Simulation summary

crystal	space group	theory	remark	result	measured
CuV12O30	C2/m	r2SCAN	the magnetic order is undecided	maximum magnetic moment on an individual atom 0.09 Bohr magnetons; magnetic polarization J 0.02 T; absolute DOS spin polarization at E_F 97 %; energy of the lowest non-ferromagnetic order relative to the ferromagnetic state 4 meV per magnetic atom	-
CaCrO3	P4/mbm	r²SCAN+U	-	maximum magnetic moment on an individual atom 1.61 Bohr magnetons; magnetic polarization J 0.00 T; energy of the lowest non-ferromagnetic order relative to the ferromagnetic state -50 meV per magnetic atom	CaCrO3 (orthorhombic perovskite, Pnma): ordered moment 1.09 μB (for Cr)
RuIrO3	Pm	r2SCAN	-	maximum magnetic moment on an individual atom 0.62 Bohr magnetons; absolute DOS spin polarization at E_F 1 %	-
GaRuO4	I41md	r2SCAN	-	maximum magnetic moment on an individual atom 1.40 Bohr magnetons; magnetic polarization J 0.00 T; energy of the lowest non-ferromagnetic order relative to the ferromagnetic state -149 meV per magnetic atom	-
Sc3Co3InGe2	P-62m	r2SCAN	the magnetic order is undecided	maximum magnetic moment on an individual atom 1.62 Bohr magnetons; magnetic polarization J 0.00 T; absolute DOS spin polarization at E_F 0.00 %; energy of the lowest non-ferromagnetic order relative to the ferromagnetic state -40 meV per magnetic atom	-
Ti2V3N5	C2/m	r2SCAN	-	maximum magnetic moment on an individual atom 1.41 Bohr magnetons; magnetic polarization J 0.00 T; absolute DOS spin polarization at E_F 0.00 %	-
Ti5Te6	P-3m1	r²SCAN+rVV10	the magnetic order is undecided	maximum magnetic moment on an individual atom 1.05 Bohr magnetons; magnetic polarization J 0.01 T; absolute DOS spin polarization at E_F 1 %	-
AgNiPS4	P1	r²SCAN+rVV10	-	maximum magnetic moment on an individual atom 1.40 Bohr magnetons; magnetic polarization J 0.00 T; absolute DOS spin polarization at E_F 39 %; energy of the lowest non-ferromagnetic order relative to the ferromagnetic state -42 meV per magnetic atom	-